Formula & Symmetry & Theory & Largest zero-frequency second-harmonic coefficient d for co-polarized fields [pm/V] & Powder-averaged static SHG coefficient [pm/V] \\
\hline
YAl$_{3}$(BO$_{3}$)$_{3}$(OH)$_{3}$ & #9 & r2SCAN, static, by perturbation theory & 0.52 & 0.30 \\